| crystal | space group | case | theory | remark | result |
|---|---|---|---|---|---|
| alpha-quartz SiO2 | #154 | Zn_{Si} center, charge -1, spin 1/2, about C2 symmetry | HSE06 | - | net spin on all the O atoms 0.84 electrons; net spin on all the Si atoms 0.00 electrons; net spin on all the Zn atoms 0.15 electrons |
| monoclinic ZrO2 | #14 | Si_{Zr} center, charge -1, spin 1/2, about C1 symmetry | HSE06 | - | net spin on all the O atoms 0.34 electrons; net spin on all the Si atoms 0.61 electrons; net spin on all the Zr atoms 0.05 electrons |
| wurtzite ZnO | - | Pt_{Zn} center, charge +2, spin 1, about C3v symmetry | PBEsol on HSE06 geometries | the ground state is unsure | net spin on all the O atoms 0.94 electrons; net spin on all the Pt atoms 0.94 electrons; net spin on all the Zn atoms 0.12 electrons |